We ran r2SCAN+rVV10 on an interstitial cobalt atom in Ga2BiP [I-42d, no. 122] (remark: may include the filling of a band) and found that its binding energy of one added Co atom is -2.10 eV.
We ran r2SCANh on Ga15BAs12P4 [R3m, no. 160] and found that its calculated band gap with spin-orbit coupling is 1.70 eV, its density is 5.07 g/cm³ and its energy above competing phases is 51 meV/atom.
When Sr3Ga2P4 [C2/c] is calculated with DFT-HSE06, the calculated least direct gap is 1.87 eV.
We ran DFT-r2SCAN on Sc3Ag4Al4(121) [Immm, no. 71] and found that its work function is 4.20 eV.